| Crystal | Space group | System | Theory | Remark | Result |
|---|---|---|---|---|---|
| β-Ga2O3 | C2/m | Ca on Ga's site next to a vacancy of Ga, on the Ga site with 4 O neighbours at a mean 1.84 Å and the Ga site with 6 O neighbours at a mean 2.00 Å, net spin 2 μB at charge 0 and 1 μB at charge -1 | HISS | the same atoms are lower as another defect | mass-weighted atomic displacement between the relaxed 0 and -1 charge states 2.75 amu^½ Å; largest atomic displacement between the 0 and -1 charge states 0.17 angstrom |
| cubic yttrium sesquioxide | Ia3̄, #206 | Ge incorporated on the Y sublattice, Y site with 6 O ligands, mean bond length 2.28 Å, net spin moment 0 μB when the charge is -1 and 1 μB when it is -2, metastable geometry at charge -1 | DD-r2SCAN | - | mass-weighted atomic displacement between the relaxed -1 and -2 charge states 6.10 amu^½ Å; largest atomic displacement between the -1 and -2 charge states 0.65 angstrom |
| low quartz (silicon(IV) oxide) | - | interstitial Cu adjacent to B incorporated on the Si sublattice, N↑ − N↓ equivalent to 0 μB at q = 0 and 1 μB at q = -1 | r2SCAN meta-GGA | one charge is never the lowest (negative U) | mass-weighted atomic displacement between the relaxed 0 and -1 charge states 5.56 amu^½ Å; largest atomic displacement between the 0 and -1 charge states 0.53 angstrom |
| 3C-carborundum | F4̄3m, #216 | Be incorporated on the Si sublattice, N↑ − N↓ equivalent to 2 μB at q = 0 and 1 μB at q = -1 | HSE06 hybrid DFT | the spin is unsure | mass-weighted atomic displacement between the relaxed 0 and -1 charge states 0.99 amu^½ Å; largest atomic displacement between the 0 and -1 charge states 0.22 angstrom |
| diamond cubic elemental silicon | Fd3̄m, #227 | substitutional Ga impurity adjacent to a substitutional Ga impurity, N↑ − N↓ equivalent to 0 μB at q = 0 and 1 μB at q = -1 | HISS | - | mass-weighted atomic displacement between the relaxed 0 and -1 charge states 3.08 amu^½ Å; largest atomic displacement between the 0 and -1 charge states 0.25 angstrom |
| baddeleyite (zirconium(IV) oxide) | - | interstitial C, total magnetic moment 1 μB for q = -1 and 0 μB for q = -2, metastable configuration at q = -1 | DD-r2SCAN | one charge is never the lowest (negative U) | mass-weighted atomic displacement between the relaxed -1 and -2 charge states 2.27 amu^½ Å; largest atomic displacement between the -1 and -2 charge states 0.27 angstrom |
| O interstitial near the o-HfO₂(100)/a-SiO₂ interface | - | site in a-SiO₂ at 4.8 Å from interface no. 1, coordinated by 2 Si in the 0 state and by 2 Si in the -2 state | HSE06 hybrid DFT | one site in one model; a metastable level; the defect moves or rebonds away from this site; its depth differs with its charge; this method missed its lab check; includes rebonding | ΔQ between the relaxed geometries of charge states 0 and -1 25.7 amu^½ Å |
| interstitial O near the interface of amorphous HfO2 on amorphous Al2O3 | - | 0.9 Å into the amorphous HfO2 from interface 1, bonded to 1 Hf + 1 O at charge +2, bonded to 2 Al + 1 Hf at charge -2 | HSE06 hybrid DFT | one site in one model; a metastable level; includes a wider rearrangement of the stack; not converged with the cell's size; its depth differs with its charge; this method missed its lab check; includes rebonding | ΔQ between the relaxed geometries of charge states 0 and -1 32.1 amu^½ Å |
| monoclinic hafnium(IV) oxide | P2₁/c, #14 | O vacancy adjacent to an O vacancy, O sites: CN = 4 to Hf, d_avg = 2.20 Å, and CN = 3 to Hf, d_avg = 2.08 Å, M = 0 μB (q = +2), 1 μB (q = +1), metastable at q = +2 | HISS | the pair isn't bound at some charges | mass-weighted atomic displacement between the relaxed +2 and +1 charge states 3.03 amu^½ Å; largest atomic displacement between the +2 and +1 charge states 0.12 angstrom |
| diamond-cubic germanium | Fd3̄m, #227 | substitutional Sn impurity adjacent to a substitutional S impurity, N↑ − N↓ equivalent to 1 μB at q = +1 and 0 μB at q = 0 | DD-r2SCAN | it has rearranged away from the named sites | mass-weighted atomic displacement between the relaxed +1 and 0 charge states 8.32 amu^½ Å; largest atomic displacement between the +1 and 0 charge states 1.14 angstrom |
| anatase titanium(IV) oxide | I4₁/amd, #141 | Ni incorporated on the Ti sublattice, N↑ − N↓ equivalent to 1 μB at q = -1 and 2 μB at q = -2 | DD-r2SCAN | - | mass-weighted atomic displacement between the relaxed -1 and -2 charge states 1.93 amu^½ Å; largest atomic displacement between the -1 and -2 charge states 0.24 angstrom |
| β-trisilicon tetranitride | P6₃/m, #176 | Ge incorporated on the Si sublattice adjacent to Ge incorporated on the Si sublattice, total magnetic moment 1 μB for q = -1 and 0 μB for q = -2, metastable configuration at q = -2 | HSE06 hybrid DFT | one charge is never the lowest (negative U) | mass-weighted atomic displacement between the relaxed -1 and -2 charge states 2.81 amu^½ Å; largest atomic displacement between the -1 and -2 charge states 0.46 angstrom |